Calculated properties

When Hf on Al's site in Ga3AlP4 (P-43m) (an ordered alloy) is calculated with DD-RSH-CAM, the minimum Hf–P interatomic distance in charge state +1 is 2.51 angstrom, the displacement of Hf from the lattice site in charge state +1 is 0.02 angstrom, the minimum Hf–P interatomic distance in charge state 0 is 2.50 angstrom, the displacement of Hf from the lattice site in charge state 0 is 0.01 angstrom, the minimum Hf–P interatomic distance in charge state -1 is 2.50 angstrom and the displacement of Hf from the lattice site in charge state -1 is 0.02 angstrom.